Computed values

HSE06 on r2SCAN+rVV10 geometries gives vacancy-compensated, anion-doped Pca2₁ ZrO$_{2}$ with N on 3.12% of anion sites and 1.56% of O sites empty ((001) film, biaxial strain of +2%, Zr$_{32}$O$_{61}$N$_{2}$ cell, uniform switching in which the structure passes through the tetragonal phase) (remark: not checked against measurements; the path passes a structure below both polar states; the tetragonal structure is distorted) a switching barrier of 9.0 meV per formula unit.

HSE06-D3(BJ)//r2SCAN+rVV10 gives the reaction Ti* + 2 BBr3(g) → [2 B in Ti's place, with 2 Br adsorbed]* + TiBr4(g) at a top Ti atom (originally bonded to 5 O) on pristine (101) facet of anatase TiO$_{2}$ (1.55 nm² surface cell) (remark: not checked against measurements) a reaction energy of the conversion of -3.07 eV.

r2SCAN-D4/SMD//B3LYP-D4 gives hydrolysis of the Si–O bond in the SiO$_{2}$ cluster model SiF$_{3}$-OSiH$_{3}$ by H2O in aqueous solution (associative pathway in pure water, 2 extra explicit H2O) (remark: this method missed its lab check; the change with temperature is unreliable) a log10 of the Eyring rate per bond in s⁻¹ (80 °C, in pure water) of 7.4 and a log10 of the Eyring rate per bond in s⁻¹ (160 °C, in pure water) of 6.9.

ωB97M-V//ωB97X-D3(BJ) gives the gas-phase abstraction Co(EtCp)2 + CH3 → Co(cyclo[C(CHCH3)CHCHCHCH])(EtCp) + CH4 a Eckart tunneling factor at the highest transition state (100 °C) of 4.8, a Eckart tunneling factor at the highest transition state (200 °C) of 2.6, a Eckart tunneling factor at the highest transition state (300 °C) of 1.9 and a Eckart tunneling factor at the highest transition state (400 °C) of 1.6.

transition-state theory on RPBE gives a single Zn adatom at a close-packed step of fcc Co(100) (remark: the same calculation in r2SCAN+rVV10 missed its lab check on barriers; the prefactor is assumed, and may be tenfold off) a rate per path of descending the step by exchange (25 °C) of 0.0035 s⁻¹, a rate per path of descending the step by exchange (100 °C) of 3.6 s⁻¹, a rate per path of descending the step by exchange (250 °C) of 9700 s⁻¹ and a rate per path of descending the step by exchange (400 °C) of 770000 s⁻¹.

HSE06 hybrid DFT predicts that C_O with added H near the a-Al$_{2}$O$_{3}$/a-InGaZnO$_{4}$ interface (a-InGaZnO$_{4}$ side of interface 1, d = 2.8 Å) (remark: one site in one model; shallow levels aren't counted; the passivant doesn't stay bonded at the defect; includes a wider rearrangement of the stack; its depth differs with its charge) has a stable charge across the gap of amorphous InGaZnO4 of 7 e.

HSE06 hybrid DFT gives N on O's site with added H near the interface of amorphous Al2O3 on β-Ga2O3(-201) (3.3 Å into the β-Ga2O3 from interface 1) (remark: one site in one model; a metastable level; the passivant doesn't stay bonded at the defect; includes a wider rearrangement of the stack; an unsure charge correction; its depth differs with its charge; this method missed its lab check) a transition level above valence band of β-Ga2O3 (+5/+4) of 1.15 eV.

r2SCAN on a learned potential's geometries predicts that an extra C atom in amorphous Ta4N5 (mean over cells) (remark: a learned potential made the glass; too high, as those sites weren't relaxed in DFT) has a median energy of its other sites above the most stable of 3.68 eV.